Simulation summary

Within PBE, the (001) surface of Al2Ge2O7 [C2/c] (4.6 Å film) is found to have a computed E<sub>g</sub>^dir of 3.315 eV.